DFT results

## clean (111) surface of copper, reaction Cu(hfac)2 → Cu(hfac)* + hfac* (Cu(hfac)2 = bis(hexafluoroacetylacetonato)copper) at a full inhibitor layer of aniline (bound by aniline → C6H6N* + ½ H2; 5.4 per nm²), less one molecule per cell,, 1.48 nm² periodic slab model
rev-vdW-DF2//r2SCAN+rVV10 results
remark: not checked against measurements; a lower path may exist; from a constrained structure, not a true saddle; other bonds change too
transition-state energy referenced to the reactants at infinite separation: 4.53 eV
change in transition-state energy due to the inhibitor (inhibited − uninhibited, most favorable site on each): 5.86 eV

## a-SiO2 in the dried state (surface concentration of free OH: 1.4/nm²) with Si sites that are strained and exposed, reaction [C2H6N]* + Ru(tmm)(CO)3 → [C2H6N]Ru(tmm)(CO)2* + CO (Ru(tmm)(CO)3 = tricarbonyl(trimethylenemethane)ruthenium) at a full inhibitor layer of (dimethylamino)trimethylsilane (bound by SiMe3(NMe2) → SiC3H9* + C2H6N*; 0.7 per nm²), 10 Pa gas pressure, 1.45 nm² cell
transition-state theory on HSE06-D3(BJ)//r2SCAN+rVV10 results
remark: not checked against measurements; an unconfirmed saddle; one patch of a glass that a learned potential made; the slab has a lower form; with estimated vibrations
log10 of the site-normalised net rate (s⁻¹) at 150 °C, parallel reactions not considered: -19.4
log10 of the site-normalised net rate (s⁻¹) at 250 °C, parallel reactions not considered: -15.9
log10 of the site-normalised net rate (s⁻¹) at 350 °C, parallel reactions not considered: -13.5

## a-HfO2 with a surface OH coverage of 6.7 per nm², (cyclopentadienyl)trimethoxohafnium adsorbed on a full inhibitor layer of acetylacetone (enol) (bound by Hacac + OH* → C5H7O2* + H2O; 3.3 per nm²), less one molecule per cell,, 1.19 nm² periodic slab model
rev-vdW-DF2//r2SCAN+rVV10 results
remark: not checked against measurements; one patch of a glass that a learned potential made
E_ads of the molecule (negative = bound): -0.71 eV

## TiN(100) (clean surface), tricarbonyl(trimethylenemethane)ruthenium adsorbed on a full inhibitor layer of phenol (bound by phenol → C6H5O* + ½ H2; 5.6 per nm²), less one molecule per cell,, 10 Pa gas pressure, 1.78 nm² cell
transition-state theory on rev-vdW-DF2//r2SCAN+rVV10 results
remark: not checked against measurements; with estimated vibrations
log10 of the equilibrium site occupancy (fraction of sites) by the intact molecule at 250 °C, neglecting reactions: -7.6

## clean (0001) surface of ruthenium, reaction Ru(tmm)(CO)3 → C7H5O3Ru* + H* (by C-H scission; Ru(tmm)(CO)3 = tricarbonyl(trimethylenemethane)ruthenium) at a full inhibitor layer of benzoic acid (bound by PhCOOH → C7H5O2* + ½ H2; 1.9 per nm²), 1.57 nm² periodic slab model
r2SCAN+rVV10 results
remark: the inhibitors move aside, over an unknown barrier
Bader charge of the reacting Ru atom at the transition state: 0.16 e
Bader charge of the reacting C atom at the transition state: -0.35 e
Bader charge of the reacting H atom at the transition state: -0.01 e

## clean (110) surface of tungsten, methoxo(methyl)bis(methylcyclopentadienyl)hafnium adsorbed on a full inhibitor layer of butanethiol (bound by BuSH → C4H9S* + ½ H2; 6.1 per nm²), 1.48 nm² periodic slab model
rev-vdW-DF2//r2SCAN+rVV10 results
remark: not checked against measurements
E_ads of the molecule (negative = bound): -0.49 eV

## bare Mo(110), Mo(CO)6 adsorbed on a full inhibitor layer of 3-hexyne (bound by hexyne → C6H9* + ½ H2; 3.3 per nm²), 1.54 nm² cell
r2SCAN+rVV10 results
shortest distance from the molecule's C to an inhibitor's H: 2.64 angstrom
height of the precursor's Mo relative to the undisturbed layer's topmost non-H atom: 3.3 angstrom
q_Bader of the adsorbed molecule: -0.03 e

## β-Si3N4(0001) with 6.0 OH and 6.0 NH per nm², carrying the product of O-H* + Mo(MeCp)(CO)2(NO) → O-Mo(CO)2(NO)* + MeCpH, reaction Mo(CO)2(NO)* + H2 → Mo(CO)(NO)(H2)* + CO, 1.50 nm² periodic slab model
r2SCAN+rVV10 results
remark: the precursor's own reaction is doubtful; the saddle may be that of another motion; the slab has a lower form
Bader charge of the reacting Mo atom at the transition state: 1.60 e
Bader charge of the reacting C atom at the transition state: 1.20 e